DFT results

With LAK on r2SCAN geometries, we obtain for anatase-phase TiO2 (space group I41/amd) with 3.12% of the O atoms replaced by F (1.8×10²¹ cm⁻³) (periodic neutral impurities, r2SCAN lattice of the undoped host, spin-orbit coupling neglected) (remark: the same calculation in HSE06 missed its lab check) a computed change in the band gap (undoped host with as many electrons in jellium) of 0.086 eV, an optical effective mass (undoped host with as many electrons in jellium) of 1.14 m_e and a unscreened plasma energy (undoped host with as many electrons in jellium) of 1.49 eV.
With TASK on r2SCAN+rVV10 geometries, we obtain for 2H-phase WS2 (P63/mmc) with 1% Sb-for-S substitution (dopant concentration 3.7×10²⁰ cm⁻³) (bulk layered compound, periodic impurities in the neutral charge state, lattice vectors from r2SCAN+rVV10 before doping, SOC off) (remark: the same calculation in HSE06 missed its lab check) a computed change in the band gap (undoped host with as many holes in jellium) of 0.003 eV, an optical effective mass (undoped host with as many holes in jellium) of 0.686 m_e and a unscreened plasma energy (undoped host with as many holes in jellium) of 0.859 eV.
With DFT-r2SCAN, we obtain for MgZnO2 (Pmc21) with Sb on 3.12% of the Mg sites (6.6×10²⁰ cm⁻³) (ordered alloy, periodic array of neutral dopants, at the undoped r2SCAN lattice, no spin-orbit coupling) (remark: the same calculation in HSE06 missed its lab check) a computed change in the band gap (undoped host with as many electrons in jellium) of -0.014 eV, a rise of the absorption edge (undoped host with as many electrons in jellium) of 0.747 eV, an optical effective mass (undoped host with as many electrons in jellium) of 0.438 m_e and a unscreened plasma energy (undoped host with as many electrons in jellium) of 1.44 eV.
With DFT-r2SCAN, we obtain for cubic BN (F-43m) with Be/(Be+B) = 1.56% (1.3×10²¹ cm⁻³) (periodic neutral impurities, r2SCAN lattice of the undoped host, spin-orbit coupling neglected) (remark: the same calculation in HSE06 missed its lab check) a computed change in the band gap (undoped host with as many holes in jellium) of 0.027 eV, an optical effective mass (undoped host with as many holes in jellium) of 0.704 m_e and a unscreened plasma energy (undoped host with as many holes in jellium) of 1.61 eV.
Calculations on Te-doped GaAlAs2 (P-4m2, 3.12% of As sites substituted, 6.8×10²⁰ cm⁻³) (periodically doped ordered alloy, neutral impurities, r2SCAN cell parameters from before doping, excluding SOC) with TASK on r2SCAN geometries (remark: the same calculation in HSE06 missed its lab check) yield a computed change in the band gap (undoped host with as many electrons in jellium) of -0.017 eV.
Calculations on ZnTe (F-43m) with 6.25% of the Zn atoms replaced by Cu (1.1×10²¹ cm⁻³) (periodic dopant array, charge state q = 0, cell fixed to the undoped r2SCAN+rVV10 lattice, no SOC) with LAK on r2SCAN geometries (remark: the same calculation in HSE06 missed its lab check) yield a computed change in the band gap (undoped host with as many holes in jellium) of 0.005 eV, a rise of the absorption edge (undoped host with as many holes in jellium) of 0.458 eV, an optical effective mass (undoped host with as many holes in jellium) of 0.552 m_e and a unscreened plasma energy (undoped host with as many holes in jellium) of 1.67 eV.
With HSE06 on r2SCAN geometries, we obtain for cubic diamond (Fd-3m) with 3.12% substitution of C by As (dopant density 5.5×10²¹ cm⁻³) (periodic neutral impurities, r2SCAN lattice of the undoped host, spin-orbit coupling neglected) (remark: this method missed its lab check) a computed change in the band gap (undoped host with as many electrons in jellium) of -0.117 eV, an optical effective mass (undoped host with as many electrons in jellium) of 0.455 m_e and a unscreened plasma energy (undoped host with as many electrons in jellium) of 4.10 eV.
With DFT-r2SCAN, we obtain for Bi-doped Si3Ge (P-4m2, 3.12% of Ge sites substituted, 3.8×10²⁰ cm⁻³) (periodically doped ordered alloy, neutral impurities, r2SCAN cell parameters from before doping, excluding SOC) (remark: the same calculation in HSE06 missed its lab check) a computed change in the band gap (undoped host with as many electrons in jellium) of 0.000 eV.
With HSE06 on r2SCAN geometries, we obtain for GaP (F-43m) with Ge on 6.25% of the P sites (1.5×10²¹ cm⁻³) (periodic array of neutral dopants, at the undoped r2SCAN lattice, no spin-orbit coupling) (remark: this method missed its lab check) a computed change in the band gap (undoped host with as many holes in jellium) of 0.012 eV, an optical effective mass (undoped host with as many holes in jellium) of 0.475 m_e and a unscreened plasma energy (undoped host with as many holes in jellium) of 2.12 eV.
With TASK on r2SCAN geometries, we obtain for SnO2 (P42/mnm) with P on 2.08% of the Sn sites (5.7×10²⁰ cm⁻³) (periodic array of neutral dopants, at the undoped r2SCAN lattice, no spin-orbit coupling) (remark: the same calculation in HSE06 missed its lab check) a computed change in the band gap (undoped host with as many electrons in jellium) of -0.010 eV, a rise of the absorption edge (undoped host with as many electrons in jellium) of 0.949 eV, an optical effective mass (undoped host with as many electrons in jellium) of 0.357 m_e and a unscreened plasma energy (undoped host with as many electrons in jellium) of 1.49 eV.
With HSE06 on r2SCAN geometries, we obtain for cubic BN (F-43m) with O/(O+N) = 3.12% (2.7×10²¹ cm⁻³) (periodic neutral impurities, r2SCAN lattice of the undoped host, spin-orbit coupling neglected) (remark: this method missed its lab check) a computed change in the band gap (undoped host with as many electrons in jellium) of -0.117 eV, an optical effective mass (undoped host with as many electrons in jellium) of 0.420 m_e and a unscreened plasma energy (undoped host with as many electrons in jellium) of 2.95 eV.
Calculations on BAs (F-43m) with 6.25% of the As atoms replaced by Si (2.3×10²¹ cm⁻³) (periodic neutral impurities, r2SCAN lattice of the undoped host, spin-orbit coupling neglected) with HSE06 on r2SCAN geometries (remark: this method missed its lab check) yield a computed change in the band gap (undoped host with as many holes in jellium) of -0.035 eV, an optical effective mass (undoped host with as many holes in jellium) of 0.374 m_e and a unscreened plasma energy (undoped host with as many holes in jellium) of 2.90 eV.
With TASK on r2SCAN+rVV10 geometries, we obtain for γ-InSe (R3m) doped with Si on 2% of the In sites (3.4×10²⁰ cm⁻³) (bulk, supercell with neutral dopants, site next to 3 Se and 1 In in the lower (−z) half-layer, fixed undoped r2SCAN+rVV10 lattice, Wyckoff site symmetry 3m, spin-orbit coupling omitted) (remark: the same calculation in HSE06 missed its lab check; another form is close in energy, and other methods may prefer it) a computed change in the band gap (undoped host with as many electrons in jellium) of -0.012 eV.
Calculations on SiGe (F-43m) with Tl on 1.56% of the Si sites (3.7×10²⁰ cm⁻³) (ordered alloy, periodic array of neutral dopants, at the undoped r2SCAN lattice, no spin-orbit coupling) with LAK on r2SCAN geometries (remark: the same calculation in HSE06 missed its lab check) yield a computed change in the band gap (undoped host with as many holes in jellium) of 0.007 eV, an optical effective mass (undoped host with as many holes in jellium) of 0.314 m_e and a unscreened plasma energy (undoped host with as many holes in jellium) of 1.27 eV.
Calculations on bromine-doped ZnTe (F-43m) with a dopant concentration of 2.8×10²⁰ atoms/cm³ (1.56% of the tellurium replaced) (periodic dopant array, charge state q = 0, cell fixed to the undoped r2SCAN+rVV10 lattice, no SOC) with TASK on r2SCAN geometries (remark: the same calculation in HSE06 missed its lab check) yield a computed change in the band gap (undoped host with as many electrons in jellium) of -0.006 eV.
With DFT-r2SCAN, we obtain for the P-4m2 phase of GaAlAs2 in which silicon substitutes for 12.5% of the aluminum atoms (1.4×10²¹ dopants per cm³) (periodically doped ordered alloy, neutral impurities, r2SCAN cell parameters from before doping, excluding SOC) (remark: the same calculation in HSE06 missed its lab check) a computed change in the band gap (undoped host with as many electrons in jellium) of -0.006 eV.
With LAK on r2SCAN+rVV10 geometries, we obtain for 2H-phase MoS2 (P63/mmc) with 3.12% Ta-for-Mo substitution (dopant concentration 5.8×10²⁰ cm⁻³) (bulk layered compound, periodic impurities in the neutral charge state, lattice vectors from r2SCAN+rVV10 before doping, SOC off) (remark: the same calculation in HSE06 missed its lab check) a computed change in the band gap (undoped host with as many holes in jellium) of 0.003 eV, an optical effective mass (undoped host with as many holes in jellium) of 0.838 m_e and a unscreened plasma energy (undoped host with as many holes in jellium) of 0.974 eV.
With LAK on r2SCAN geometries, we obtain for cubic ZnS (F-43m) with I/(I+S) = 6.25% (1.6×10²¹ cm⁻³) (periodic neutral impurities, r2SCAN lattice of the undoped host, spin-orbit coupling neglected) (remark: the same calculation in HSE06 missed its lab check) a computed change in the band gap (undoped host with as many electrons in jellium) of 0.001 eV.
With LAK on r2SCAN geometries, we obtain for 3C-SiC:Be (F-43m, [Be] = 3.0×10²¹ cm⁻³, 6.25% of Si sites) (neutral dopants in a periodic supercell, lattice constants fixed at the undoped r2SCAN values, -43m site symmetry, without SOC) (remark: the same calculation in HSE06 missed its lab check; another form is close in energy, and other methods may prefer it) a computed change in the band gap (undoped host with as many holes in jellium) of 0.163 eV, an optical effective mass (undoped host with as many holes in jellium) of 0.781 m_e and a unscreened plasma energy (undoped host with as many holes in jellium) of 3.27 eV.
Calculations on AlP (F-43m) with 6.25% of the P atoms replaced by Te (1.5×10²¹ cm⁻³) (periodic neutral impurities, r2SCAN lattice of the undoped host, spin-orbit coupling neglected) with DFT-r2SCAN (remark: the same calculation in HSE06 missed its lab check) yield a computed change in the band gap (undoped host with as many electrons in jellium) of -0.021 eV, an optical effective mass (undoped host with as many electrons in jellium) of 0.455 m_e and a unscreened plasma energy (undoped host with as many electrons in jellium) of 2.15 eV.
Calculations on BP (F-43m) with 6.25% of the B atoms replaced by Si (2.7×10²¹ cm⁻³) (periodic neutral impurities, r2SCAN lattice of the undoped host, spin-orbit coupling neglected) with LAK on r2SCAN geometries (remark: the same calculation in HSE06 missed its lab check) yield a computed change in the band gap (undoped host with as many electrons in jellium) of -0.022 eV, an optical effective mass (undoped host with as many electrons in jellium) of 0.451 m_e and a unscreened plasma energy (undoped host with as many electrons in jellium) of 2.86 eV.
With LAK on r2SCAN geometries, we obtain for the P-4m2 phase of InAlP2 in which silicon substitutes for 12.5% of the indium atoms (1.4×10²¹ dopants per cm³) (periodically doped ordered alloy, neutral impurities, r2SCAN cell parameters from before doping, excluding SOC) (remark: the same calculation in HSE06 missed its lab check) a computed change in the band gap (undoped host with as many electrons in jellium) of 0.000 eV.
With DFT-r2SCAN, we obtain for InGaZnO4 (R3m) with Re on 11.1% of the In sites (1.4×10²¹ cm⁻³) (crystal with Ga and Zn in separate layers, periodic array of neutral dopants, at the undoped r2SCAN lattice, no spin-orbit coupling) (remark: the same calculation in HSE06 missed its lab check) a computed change in the band gap (undoped host with as many electrons in jellium) of -0.002 eV, a rise of the absorption edge (undoped host with as many electrons in jellium) of 1.354 eV, an optical effective mass (undoped host with as many electrons in jellium) of 0.465 m_e and a unscreened plasma energy (undoped host with as many electrons in jellium) of 2.01 eV.
With TASK on r2SCAN geometries, we obtain for ZnO in the P63mc structure containing 8.8×10²⁰ cerium impurities per cubic centimeter on 2.08% of the zinc lattice positions (neutral dopant array, unrelaxed cell (undoped r2SCAN lattice), site symmetry m, SOC off) (remark: the same calculation in HSE06 missed its lab check; another form is close in energy, and other methods may prefer it; the relaxation didn't fully converge) a computed change in the band gap (undoped host with as many electrons in jellium) of -0.045 eV, a rise of the absorption edge (undoped host with as many electrons in jellium) of 1.059 eV, an optical effective mass (undoped host with as many electrons in jellium) of 0.431 m_e and a unscreened plasma energy (undoped host with as many electrons in jellium) of 1.68 eV.
With TASK on r2SCAN geometries, we obtain for BP (F-43m) with 3.12% of the B atoms replaced by Mg (1.3×10²¹ cm⁻³) (periodic neutral impurities, r2SCAN lattice of the undoped host, spin-orbit coupling neglected) (remark: the same calculation in HSE06 missed its lab check) a computed change in the band gap (undoped host with as many holes in jellium) of 0.020 eV, an optical effective mass (undoped host with as many holes in jellium) of 0.374 m_e and a unscreened plasma energy (undoped host with as many holes in jellium) of 2.22 eV.
With LAK on r2SCAN geometries, we obtain for Ga-doped Zn2SnO4 (P4122), 6.25% Ga_Zn, 1.5×10²¹ cm⁻³ (periodic supercell, dopant charge state q = 0, site next to 6 O, undoped r2SCAN cell parameters, site point group 2, SOC not included) (remark: the same calculation in HSE06 missed its lab check; another form is close in energy, and other methods may prefer it) a computed change in the band gap (undoped host with as many electrons in jellium) of -0.008 eV, a rise of the absorption edge (undoped host with as many electrons in jellium) of 1.353 eV, an optical effective mass (undoped host with as many electrons in jellium) of 0.465 m_e and a unscreened plasma energy (undoped host with as many electrons in jellium) of 2.14 eV.
With TASK on r2SCAN geometries, we obtain for cadmium-doped InSb (F-43m) with a dopant concentration of 9.0×10²⁰ atoms/cm³ (6.25% of the indium replaced) (periodic dopant array, charge state q = 0, cell fixed to the undoped r2SCAN+rVV10 lattice, no SOC) (remark: the same calculation in HSE06 missed its lab check) a computed change in the band gap (undoped host with as many holes in jellium) of 0.007 eV, a rise of the absorption edge (undoped host with as many holes in jellium) of 0.629 eV, an optical effective mass (undoped host with as many holes in jellium) of 0.390 m_e and a unscreened plasma energy (undoped host with as many holes in jellium) of 1.79 eV.
With LAK on r2SCAN geometries, we obtain for MgZnO2, Pmc2₁ phase, with 12.5% of Mg replaced by Si (2.6 × 10^21 cm^-3) (periodically doped ordered alloy, neutral impurities, r2SCAN cell parameters from before doping, excluding SOC) (remark: the same calculation in HSE06 missed its lab check) a computed change in the band gap (undoped host with as many electrons in jellium) of -0.077 eV, a rise of the absorption edge (undoped host with as many electrons in jellium) of 2.154 eV, an optical effective mass (undoped host with as many electrons in jellium) of 0.729 m_e and a unscreened plasma energy (undoped host with as many electrons in jellium) of 3.17 eV.
Calculations on cubic SrTiO3 (Pm-3m) containing 6.2×10²⁰ cm⁻³ substitutional H on O sites (1.23% site fraction) (periodic neutral impurities, r2SCAN lattice of the undoped host, spin-orbit coupling neglected) with DFT-r2SCAN (remark: the same calculation in HSE06 missed its lab check) yield a computed change in the band gap (undoped host with as many electrons in jellium) of 0.052 eV, an optical effective mass (undoped host with as many electrons in jellium) of 0.717 m_e and a unscreened plasma energy (undoped host with as many electrons in jellium) of 1.09 eV.